DFT results

When triclinic C12H12N2Te2 (P-1, No. 2) (uniaxial strain ε = +1.2% along [001]) is calculated with DD-RSH-CAM, the calculated band gap is 3.1 eV.